[DD-r²SCANH with spin-orbit coupling] Rb2PtH6 in Fm-3m: lowest direct band-to-band transition energy minus band gap in DD-r2SCANH = 0.00 eV
[DD-r²SCANH with spin-orbit coupling] YAgSe2 in Pnma: lowest direct band-to-band transition energy minus band gap in DD-r2SCANH = 0.00 eV
[DD-r²SCANH] BeSiN2 (beryllium silicon nitride) in P41212: lowest direct band-to-band transition energy minus band gap in DD-r2SCANH = 0.24 eV
[DD-r²SCANH with spin-orbit coupling] Ruddlesden–Popper Cs2SnI2Cl2: lowest direct band-to-band transition energy minus band gap in DD-r2SCANH = 0.00 eV
[DD-r²SCANH with spin-orbit coupling] NaSbF4 (sodium tetrafluoroantimonate) in P21/c: lowest direct band-to-band transition energy minus band gap in DD-r2SCANH = 0.17 eV
[DD-r²SCANH] alpha-magnesium dichloride in R-3m: lowest direct band-to-band transition energy minus band gap in DD-r2SCANH = 0.00 eV
[DD-r²SCANH with spin-orbit coupling] K4Mo3O10(OH)2 in P1: lowest direct band-to-band transition energy minus band gap in DD-r2SCANH = 0.04 eV
[DD-r²SCANH] KCl3 (potassium trichloride) in Pbca: lowest direct band-to-band transition energy minus band gap in DD-r2SCANH = 0.07 eV